DFT results

r2SCAN meta-GGA run on HfZrTiNi2Pd2As4 (Pm) finished: formation energy from the elements = -0.82 eV per atom
r2SCAN meta-GGA run on MoHfN (P4/nmm) finished: formation energy from the elements = -1.28 eV per atom
r2SCAN meta-GGA run on SnRuCoNb (F4̄3m) finished: formation energy from the elements = -0.27 eV per atom
r2SCAN meta-GGA run on ScZrTa2C4 (I4/mmm) finished: formation energy from the elements = -0.84 eV per atom
r2SCAN meta-GGA run on Rh₂NiMg (I4̄m2) finished: formation energy from the elements = -0.14 eV per atom
r2SCAN meta-GGA run on Zr2TiNi3PdAs4 (Pm) finished: formation energy from the elements = -0.81 eV per atom
r2SCAN meta-GGA run on K4CaNp3O12 (Im-3m) finished: formation energy from the elements = -2.92 eV per atom
r2SCAN meta-GGA run on TiV4Al5 (P4/mmm) finished: formation energy from the elements = -0.32 eV per atom
r2SCAN meta-GGA run on Pd₃Ca₂Ge₂ (Pmma) finished: formation energy from the elements = -0.74 eV per atom
r2SCAN meta-GGA run on K₇(P₆O₁₈)(NO₃)·H₂O (P1) finished: formation energy from the elements = -2.15 eV per atom
r2SCAN meta-GGA run on Pt₃Ni₇ (C2/m) finished: formation energy from the elements = -0.09 eV per atom; vs experiment: Pt0.3Ni0.7 (alloy, Fm-3m): formation enthalpy -7.811 kJ/mol (298 K, solid solution, from solid Pt and Ni)
r²SCAN+rVV10 run on Na4CaGe2Se6 (C2) finished: formation energy from the elements = -1.18 eV per atom
r2SCAN meta-GGA run on Ce3Ga (Pm-3m) finished: formation energy from the elements = -0.33 eV per atom
r2SCAN meta-GGA run on Ru₃La₂Si₅ (P4/mnc) finished: formation energy from the elements = -0.85 eV per atom
r²SCAN+rVV10 run on LaNaP₂Se₆ (P1̄) finished: formation energy from the elements = -0.95 eV per atom
r2SCAN meta-GGA run on Be₃Ti (R3̄m) finished: formation energy from the elements = -0.24 eV per atom
r2SCAN meta-GGA run on SnRhSc (P6₃/mmc) finished: formation energy from the elements = -0.86 eV per atom
r²SCAN+rVV10 run on TlPd₂K₂ (R3̄m) finished: formation energy from the elements = -0.14 eV per atom
r²SCAN+rVV10 run on IrCrTe (Amm2) finished: formation energy from the elements = -0.22 eV per atom
r²SCAN+rVV10 run on AuLa₃N (Ima2) finished: formation energy from the elements = -1.02 eV per atom
r²SCAN+rVV10 run on Ba2CaO2I2 (I4/mmm) finished: formation energy from the elements = -2.66 eV per atom
r²SCAN+rVV10 run on YOAt (P4/nmm) finished: formation energy from the elements = -2.91 eV per atom
r2SCAN meta-GGA run on Cr₂PmCsO₈ (P3̄m1) finished: formation energy from the elements = -2.39 eV per atom
r2SCAN meta-GGA run on Ba4LaTa10O30 (Imm2) finished: formation energy from the elements = -3.28 eV per atom